Computed values

PBEsol run on LaAuIn, thin film exposing the (001) face, about 12 Å thick (on the ordered crystal's own axes), with Ca for the outermost La finished: mean nearest-neighbour (NN) spacing = 2.887 angstrom, thickness excluding van der Waals radii = 11.02 angstrom, nearest-neighbor distance between a substituted site and the rest of the film = 3.037 angstrom
r²SCAN run on Ti₅RhSb₂(101) slab in I4/mcm, no. 140, 9.2 Å film finished: mean nearest-neighbour (NN) spacing = 2.587 angstrom, geometric slab thickness excluding atomic radii = 8.170 angstrom, smallest interatomic separation = 2.353 angstrom
r²SCAN run on CsTl₄I₅(010) slab in Immm, no. 71, 10.6 Å film finished: mean nearest-neighbour (NN) spacing = 3.511 angstrom, geometric slab thickness excluding atomic radii = 7.570 angstrom, smallest interatomic separation = 3.408 angstrom
PBEsol run on Ta6Al7, (10-11) film, about 13 Å thick, with Si for the outermost Al finished: mean nearest-neighbour (NN) spacing = 2.618 angstrom, thickness excluding van der Waals radii = 12.38 angstrom, nearest-neighbor distance between a substituted site and the rest of the film = 2.637 angstrom